Calculated properties

formula	space group	system	functional	remark	result
a Ge dangling bond (backed by two Ge and one O) with Al in place of the Ge near the interface of GeO2 on Ge(001)	-	0.8 Å into the Ge from interface 1	HSE06	one site in one model; the defect moves or rebonds away from this site	net spin magnetic moment in charge state -2 0.00 Bohr magnetons; distance from the Al atom to its nearest bonded neighbor, O, in the -2 charge state 1.713 Å; IAO charge on the aluminum atom (q = -2) 0.90 e
monoclinic ZrO2	P21/c	Si on Zr's site next to interstitial O, charge -1, spin 1/2, about C1 symmetry, nucleus: Zr with 8 O at 2.07 to 2.40 Å, 2.26 Å from the atom with the most spin	PBEsol on HSE06 geometries	this charge is never the stable one	⁹¹Zr quadrupole coupling constant C_Q 19.4 MHz; spin-up minus spin-down electron count in the atom's Voronoi cell -0.008 electrons
stack of HfO2 (monoclinic, (010) orientation) between TiN(001) electrodes with its oxygen content raised by 7.5 atoms/nm²	-	C on O's site (1.0 Å outside the electrode's outer plane; nearest its centre are C at 0.0 Å, O at 1.4 Å and N at 1.4 Å) in a stack	PBEsol on r2SCAN geometries	atoms' shifts narrowly missed their lab check; one small model of the interface; includes a wider rearrangement of the stack; atoms move off their sites	defect-induced initial-state O 1s core-level shift for one atom 1.4 Å from the defect center 0.80 eV; defect-induced initial-state N 1s core-level shift for one atom 1.4 Å from the defect center 1.37 eV; defect-induced initial-state Ti 2p core-level shift for one atom 2.1 Å from the defect center -0.17 eV; defect-induced initial-state Ti 2p core-level shift for one atom 2.2 Å from the defect center -0.51 eV; defect-induced initial-state Hf 4f core-level shift for one atom 2.5 Å from the defect center 0.39 eV; defect-induced O 1s BE shift without final-state effects (one atom 2.7 Å from the defect center, lower signed value of the 2 site types there) -0.02 eV
the aqueous cleavage of the Si-N bond of Si(OH)2F-NHSiH3 (a cluster model of silicon nitride) by HO2⁻ (keeping its O-O bond)	-	3 further explicit waters, etchant at 1 mol/L, associative path	r2SCAN-D4/SMD//B3LYP-D4	this method missed its lab check	Gibbs free energy of association of the separated reactants into the reactant complex at 25 °C -24.8 kJ/mol; free energy of the Si–O bond-forming transition state TS1 relative to the isolated reactants at 25 °C 4.5 kJ/mol; free-energy difference at 25 °C (first intermediate, an adduct, minus separated reactants) -20.5 kJ/mol; ΔG(separated reactants → adduct Int2) at 25 °C 3.2 kJ/mol; ΔG‡ for Si-N bond cleavage via TS3 measured from the separated reactants at 25 °C 8.4 kJ/mol; G(product complex) − G(separated reactants) at 25 °C -42.8 kJ/mol